DFT results

1. Al2Hg2Y in I4/mmm: r2SCAN+SOC formation energy from the elements -0.42 eV per atom
2. PtNi3La4O10 in P-1, -2% isotropic strain within the (001) plane: PBEsol+DMFT long-time d-shell moment in the paramagnet (maximum over sites) 1.827 μ_B, max. instantaneous d moment 1.881 μ_B